## wurtzite-structure Al0.67Sc0.33N with 8.33% of its cation sites occupied by Ga, (0001) film, -2% epitaxial strain, one Al28Sc16Ga4N48 SQS supercell, single-domain state
r²SCAN results
remark: not checked against measurements
elastic constant C11: 326 GPa
elastic constant C12: 161 GPa
elastic constant C13: 134 GPa
elastic constant C33: 269 GPa
elastic constant C44: 84 GPa

## gaseous HfF4(NCMe), name: (acetonitrile)tetrafluorohafnium
r2SCAN-D4//ωB97X-D3(BJ) results
remark: not checked against measurements
vertical ionization energy: 11.98 eV
adiabatic ionization energy (the cation is rearranged): 10.80 eV
adiabatic electron affinity: 0.90 eV
anion vertical detachment energy: 2.87 eV

## bare (001) surface of C54-TiSi2, C atom (bonded to 3 H and C) of intact adsorbed EtCOOH, surface coverage 0.64 nm⁻²
PBEsol ΔSCF on r2SCAN+rVV10 geometries results
remark: its lab check passed, but had no case like this; the thin slab distorts; the surface is metastable, as it has a lower form; a bond of the surface opens
core-level C 1s binding energy (from the Fermi level, calibrated to one measured line): 285.33 eV

## amorphous In-Ga-Zn oxide (In:Ga:Zn = 1:1:2), Zn atom (bonded to 5 O at 1.99 to 2.24 Å), defect-free, quenched sample 6
HSE06 on r2SCAN geometries results
remark: such values missed their lab check; a learned potential made the glass
quadrupole coupling C_Q of ⁶⁷Zn: -19.2 MHz

## Ge dangling bond back-bonded to three Ge atoms near the nitrided GeO2/Ge(001) interface, 0.9 Å into the Ge from interface 2, total charge 0, reaction: Ge• + H2 → Ge-H + H
LC-ωPBE results
remark: one path at one site in one model; the released atom ends up bonded, not free; not checked against measurements
energy of the initial state relative to the neutral dangling bond alone and H2 in the gas: 0.05 eV
energy of the transition state relative to the neutral dangling bond alone and H2 in the gas: 1.52 eV
energy of the final state relative to the neutral dangling bond alone and H2 in the gas: 0.74 eV
reaction energy from separated reactants to separated products: 1.38 eV

## H-transfer step from adsorbed CH2CHCHCH2O to the Ru(10-15) surface, CH2CHCHCH2O* → CH2CHCCH2O* + H*
optB88-vdW//rev-vdW-DF2 results
remark: the same calculation in rev-vdW-DF2 missed its lab check
activation barrier from the adsorbed reactant: 0.78 eV

## otherwise hydrogen-terminated Si(110) surface, band of the bend of SiH bonded to three Si (4 modes per cell) at the reacting site before the step SiH3* → SiH* + H2(g) (at two bonded surface atoms (Si-SiH3 and Si-H)), supercell cross-section 1.3 nm²
PBEsol results
remark: not checked against measurements; rough, from few k-points
infrared intensity (per cell, summed over both in-plane directions): 1000 km/mol

## gas-phase dissociative electron attachment e⁻ + Ir(C4H6) → Ir⁻ + 1,3-C4H6, ligand: butadiene
B2GP-PLYP-D3(BJ)//ωB97X-D3(BJ) results
remark: not checked against measurements
thermochemical threshold energy at 0 K: 0.87 eV

## Ti2AlC in P63/mmc, O migration by the interstitial mechanism
PBEsol on rescaled r2SCAN geometries results
remark: not checked against measurements; reaching this path from the most stable site may cost more
migration barrier for diffusion within the (001) plane (without zero-point energy): 1.27 eV
migration barrier for diffusion within the (001) plane (with zero-point energy from r2SCAN): 1.25 eV

## YSi in Cmcm, off-stoichiometric, +0.2 at.% Y
PBEsol + dilute-defect thermodynamics results
remark: the same calculation in r2SCAN missed its lab check on diffusion in compounds; a lower path may exist
effective activation energy at 300 °C of diffusion by the Si vacancy, formation plus migration (along a): 4.71 eV
effective activation energy at 300 °C of diffusion by the Si antisite-vacancy pair, formation plus migration (along a): 11.49 eV
effective activation energy at 300 °C of diffusion by the divacancy, formation plus migration (along a): 5.65 eV
effective activation energy at 300 °C of diffusion by the Si interstitial, formation plus migration (along a): 5.98 eV

## polar orthorhombic (Pca21) HfO2 with Ga on 12.5% of the cation sites and Ta on 12.5% of the cation sites, stress-free, one quasi-random Hf24Ga4Ta4O64 cell, uniform polarization reversal with the polar and spacer layers swapping roles
LDA results
remark: not checked against measurements
switching barrier: 66.0 meV per formula unit
energy of the reversed state relative to the start, with the dopants left in place: 12.7 meV per formula unit
spontaneous polarization (half the charge switched along c): 49.3 μC/cm²

## the reactant complex of the gas-phase oxidative addition PtCl2(CO)2 + H2O → PtH(OH)Cl2(CO)2, singlet
ωB97M-V//ωB97X-D3(BJ) results
remark: not checked against measurements
enthalpy at 298 K relative to the separated reactants: -22.2 kJ/mol

## otherwise H-passivated Si(111) surface, reaction CH3* + H* → CH4(g) (recombinative desorption) at two neighbouring top atoms (Ge-CH3 and Ge-H), periodic surface cell, 1.15 nm²
HSE06-D3(BJ)//r2SCAN+rVV10 results
remark: r2SCAN+rVV10 missed its lab check on barriers; a state with two lone dangling bonds may have a lower, spin-polarized form
activation barrier: 2.66 eV
reverse barrier (from the adsorbed products): 1.35 eV

## CH2NH* → CH2* + NH* on N/Ti-terminated TiN(100)
RPBE//rev-vdW-DF2 results
remark: not checked against measurements
reaction energy (each species adsorbed separately): 1.21 eV

## the reaction WOF4* + AlH3* → AlH3F* + WOF3* on W(110)
RPBE//rev-vdW-DF2 results
activation barrier from the separately adsorbed reactants: 0.74 eV

## amorphous HfO2 film surface with an areal OH density of 6.7/nm², reaction O-[C3H9Si]* + HfCl4 → O-HfCl3* + [C3H9Si]Cl at a full inhibitor layer of (dimethylamino)trimethylsilane (bound by SiMe3(NMe2) + H* → SiC3H9* + C2H7N; 2.5 per nm²), 1.19 nm² surface unit cell, gas-phase pressure of 10 Pa
transition-state theory on r2SCAN+rVV10 results
remark: not checked against measurements; one patch of a glass that a learned potential made; with estimated vibrations
log10 of the net rate per site in s⁻¹, ignoring competing reactions (150 °C): -1.6
log10 of the net rate per site in s⁻¹, ignoring competing reactions (250 °C): -1.2
log10 of the net rate per site in s⁻¹, ignoring competing reactions (350 °C): -1.2

## Cd + Re system (two neutral atoms in free space), for the lowest-energy unrestricted determinant found
scalar-relativistic r2SCAN results
expectation value of S² (0.4 Å apart): 4.68
expectation value of S² (0.45 Å apart): 0.75
expectation value of S² (0.5 Å apart): 0.75
expectation value of S² (0.6 Å apart): 1.66
expectation value of S² (0.7 Å apart): 3.76
expectation value of S² (0.8 Å apart): 3.76

## polar orthorhombic (Pca21) ZrO2 with Te on 6.25% of the cation sites, stress-free, one quasi-random Zr30Te2O64 cell, uniform polarization reversal with the polar and spacer layers swapping roles
HSE06 on r2SCAN+rVV10 geometries results
remark: not checked against measurements; the saddle didn't fully converge; the band's highest image may be no saddle; may be too low, as this method's own top may lie elsewhere; another path to the same state is lower
switching barrier: 58.1 meV per formula unit

## polar orthorhombic (Pca21) ZrO2 with Gd on 12.5% of the cation sites and Nb on 12.5% of the cation sites, zero stress, single Zr24Gd4Nb4O64 SQS, lowest-energy unconstrained switching path found, 32 f.u. reversed
PBEsol results
remark: not checked against measurements; the saddle is unconfirmed
switching barrier: 10.5 meV per formula unit

## PtAl2 in Fm-3m, fluorite structure, (001)[100] shear, other stress components relaxed
r²SCAN results
strain normal to the plane (at 1.4% shear strain): 0.0 %
strain normal to the plane (at 3.5% shear strain): -0.1 %
strain normal to the plane (at 7% shear strain): -0.6 %
strain normal to the plane (at 8.8% shear strain): -1.1 %

## Os in P6_3/mmc, diffusion of interstitial hydrogen, H in 3-fold Os coordination at the rate-determining saddle point for three-dimensional diffusion
r²SCAN results
Bader charge of H: -0.22 e
Bader volume of H: 2.3 Å³

## the gas-phase ion-pair formation e⁻ + Y(SiH3)3 → Y(SiH3)2⁺ + SiH3⁻ + e⁻
ωB97M-V//ωB97X-D3(BJ) results
remark: not checked against measurements; a ground state's spin is unsure
thermochemical threshold energy at 0 K: 7.25 eV

## gas-phase reaction SiClI3 → SiClI + I2
CCSD(T)//PBE0-D3(BJ) results
remark: not checked against measurements
reaction enthalpy at 298 K: 281.3 kJ/mol

## Pt single atom on free-standing 1L h-BN with a four-atom vacancy cluster (one N plus three neighbours) terminated by 6 H, one per rim atom
r2SCAN+rVV10 results
remark: not checked against measurements
barrier to pass through the sheet from where it lands: 1.10 eV